DFT results

Q: What does rev-vdW-DF2 give for the CHCHCHC/Cu(111) adsorption system?
A: The shortest C–Cu bond length between adsorbate and surface is 1.93 Å, the maximum C-C bond length within the adsorbate is 1.44 Å and the length of the C–H bond in the adsorbed state is 1.10 Å.